compound	space group	theory	result
Sc$_4$NiIrCu$_2$	R-3m, #166	r²SCAN	bulk modulus 118 GPa
LiTa3O8	P21/c	r²SCAN+SOC	valence spin splitting 0.00 meV; valence spin splitting coefficient α 0.00 eV Å; conduction spin splitting 0.00 meV; conduction spin splitting coefficient α 0.00 eV Å
Pt$_4$Sb	Imma, #74	r²SCAN	calculated band gap with spin-orbit coupling 0.00 eV
Fe$_2$Pt$_3$Cu	P4/mmm, #123	r²SCAN	calculated band gap with spin-orbit coupling 0.00 eV